Computed values

Sr5InAl8 [R-3m], V_{Al}^{0} (3-fold site), 28 atoms per supercell; GGA-PBEsol; density of states within about 0.4 eV of the Fermi level: 0.504 states/eV per atom
Sn2GeSi2 [C2/m]; HSE06 hybrid DFT (remark: doubtful); density of states within about 0.4 eV of the Fermi level: 0.092 states/eV per atom
Au4CuSn3 [P-6m2], Cu_{Sn}^{0} (site 2 of 2), 32 atoms per supercell; r2SCAN meta-GGA; density of states within about 0.4 eV of the Fermi level: 0.391 states/eV per atom
Hf2V3Fe [R-3m], Ta_{Hf}, 1 out of 8; r2SCAN meta-GGA; density of states within about 0.4 eV of the Fermi level: 0.885 states/eV per atom
AgIn4SbSe8 [R3m], V_{Se}^{0} (next to 3 In and 1 Sb), 28 atoms per supercell; vdW-DF2; density of states within about 0.4 eV of the Fermi level: 0.120 states/eV per atom
Ca6Mg3Cu10Au2Ga9 [C2], middle pair; GGA-PBEsol; density of states within about 0.4 eV of the Fermi level: 0.464 states/eV per atom; interaction energy of the pair (negative for attraction): 0.025 eV
NbW3SSe7 [Pm], V_{Se}^{0} (site 2 of 7), 24 atoms per supercell; rVV10; density of states within about 0.4 eV of the Fermi level: 0.446 states/eV per atom
Hf3ZrRu4 [Pmmm], H_{i}^{0}, 32 atoms per supercell; GGA-PBEsol; density of states within about 0.4 eV of the Fermi level: 0.369 states/eV per atom